DFT results

The band of the antisymmetric C-H stretch of CH3 bonded to Si (6 modes per cell) at the reacting site after the step SiMe3(NMe2) → SiMe3* + NMe2* on InP(110), clean surface (1.5 nm² surface cell) was studied in GGA-PBEsol (remark: the product may have lower forms), where its mean harmonic wavenumber weighted by IR intensity equals 3025 cm-1.
Within PBEsol on r2SCAN geometries, interstitial Ti in amorphous NbN (relaxed from the largest voids, site-averaged) (remark: the same calculation in r2SCAN missed its lab check; a learned potential made the glass; some hops end in hardly any well; an estimate, as the glass settled further at some sites; the glass settled further at some sites; single hops understate the barrier to diffusion) is found to have a solution energy at the transition state of the lowest-barrier hop (bulk Ti reference) of -0.23 eV.
Within harmonic transition-state theory on RPBE//rev-vdW-DF2, the reaction Ir(Me-amd)(CO)2* → Ir(Me-amd)(CO)* + CO* on Ir(111) precovered with 5.6 CO per nm² (1.61 nm² cell, Me-amd: N,N'-dimethylacetamidinate) (remark: the barrier may be too high, as the path starts above the reactants' lowest state; may be too fast, as any rise to the separated fragments isn't counted; the reactant is unbound in this method, so this means little) is found to have a log10(kf/s⁻¹) at 200 °C of 13.0, a log10(kf/s⁻¹) at 300 °C of 13.1 and a log10(kf/s⁻¹) at 400 °C of 13.1.
C on O's site next to La on Hf's site in HfZrO4 (space group Pc) (polar orthorhombic phase, Hf and Zr in alternate (001) planes, charge 0, spin 1/2, on the O site with 2 Hf and 2 Zr at a mean 2.19 Å, about C1 symmetry, nucleus: Zr with 7 O at 2.00 to 2.58 Å and 1 C at 2.15 Å, 2.15 Å from the atom with the most spin) was studied in HSE (remark: this charge is never the stable one; the sign means little, as η is near 1), where its ⁹¹Zr quadrupole coupling constant CQ equals -39.4 MHz and its EFG asymmetry parameter η equals 0.99.
Within optB88-vdW//rev-vdW-DF2, MoO2* on Mo(321) (supercell area of 1.11 nm²) (remark: not checked against measurements) is found to have a mean adsorption energy per adsorbate at 0.9 per nm² (negative values mean binding) of -7.57 eV, a mean adsorption energy per adsorbate at 2.7 per nm² (negative values mean binding) of -7.75 eV, a mean adsorption energy per adsorbate at 3.6 per nm² (negative values mean binding) of -7.64 eV, a mean adsorption energy per adsorbate at 4.5 per nm² (negative values mean binding) of -7.48 eV, a mean adsorption energy per adsorbate at 5.4 per nm² (negative values mean binding) of -7.35 eV and a mean adsorption energy per adsorbate at 8.1 per nm² (negative values mean binding) of -6.55 eV.
Within optB88-vdW on rev-vdW-DF2 geometries, an ordered monolayer of the amine C18H39N (R-NH2 → RNH2*, R = octadecyl) on bare β-Mo2N(001) (5.54 molecules per nm², 1 per cell) (remark: not checked against measurements; r2SCAN+rVV10's magnetism here may be an artefact; the uncoated surface has a lower, rebuilt form) is found to have a SAM formation energy per molecule vs the unfunctionalized surface and gas-phase precursor (negative if exothermic) of -3.06 eV.
Within r2SCAN+rVV10, single Re atom on S-deficient freestanding monolayer 1T-TiS2, with a closest pair of S atoms removed from the top and bottom surfaces (transition state for permeation through the layer) is found to have an E_def of the sheet of 2.79 eV.
Within r²SCAN, an O atom (bonded to 2 Ga and 1 Zn; to 2 Ga and 2 Zn without the defect; 3.78 Å from the defect) at an O vacancy (charge +2; the missing O was bonded to 2 Ga and 1 Zn; nearest metals Ga at 1.6 Å, Ga at 2.0 Å, Zn at 2.0 Å, Zn at 3.0 Å and Zn at 3.4 Å) in a-Ga-Zn-O (cation ratio Ga:Zn = 1:1) (remark: not checked against measurements; a learned potential made the glass; includes a lasting rearrangement of the glass; without the cell's charged background, about 0.2 eV higher per unit of positive charge; with the core hole its sign may differ) is found to have an O 1s binding energy shift in the initial-state approximation, relative to the O mean in the pristine film of -0.13 eV and an O 1s binding energy shift in the initial-state approximation, relative to the same atom without the defect of 0.23 eV.
Within LDA on r2SCAN+rVV10 geometries, a wurtzite AlN(0001) capacitor with short-circuited Pt(111) electrodes (8 cation planes thick, fcc Pt strained to fit the film, abrupt single-domain model, with 2/3 N added for each outermost cation at its top interface, polarized away from the top interface) (remark: the same calculation in HSE06 missed its lab check; an electrode reconstructed) is found to have an EC − EF at the interface that the polarisation points away from of 3.37 eV, a Φn (P pointing toward the interface) of 3.06 eV, a hole SBH at the interface on the tail side of the polarization vector of 0.94 eV and a hole barrier Φh at the interface with positive bound polarization charge of 1.25 eV.
Within r2SCAN on HSE06 geometries, a Hf–Li defect pair (Hf_Si–Li_i) in alpha-quartz silica (space group P3221) (charge 0, spin 1/2, about C2 symmetry, nucleus: Si with 4 O at 1.60 to 1.63 Å, 3.17 Å from the atom with the most spin, mean of 2 alike) (remark: this charge is never the stable one) is found to have an integrated spin magnetization in the atom's Voronoi volume of 0.005 electrons.
Within HSE06+rVV10 on r2SCAN+rVV10 geometries, free-standing defect-free H-phase MoS2 monolayer with one Ta adatom, at 4% biaxial tensile strain (remark: the same calculation in r2SCAN+rVV10 missed its lab check; the highest hop lies on one face, not in the crossing) is found to have an energy at the penetration transition state, referenced to the free atom of -2.74 eV.
Within RPBE//rev-vdW-DF2, O on hfac-precovered Rh(111) (1.3 hfac nm⁻²) (1.57 nm² cell, hfac: hexafluoroacetylacetonate) (remark: the same calculation in rev-vdW-DF2 missed its lab check on clean surfaces) is found to have an E_form using H2O gas and H2 gas as references of 0.71 eV.